Simulation summary

| crystal | symmetry | theory | result |
|---|---|---|---|
| Cd5S4Se | I-4 | DFT-HSE06 | theoretical electronic band gap 1.95 eV |
| MgLi2SiSeS3 | Cm | DFT-PBEsol | mean high-frequency relative permittivity 4.525; n∞ (orientational average) 2.127 |
| Ti2ZnO | P21/m | r²SCAN+D3(BJ)-ATM | electronic density of states near the Fermi level (within about 0.4 eV) 0.638 states/eV per atom |
| In2Al6As6BiSb | Cm | DFT-PBEsol | cell volume per atom 26.0 Å³ per atom |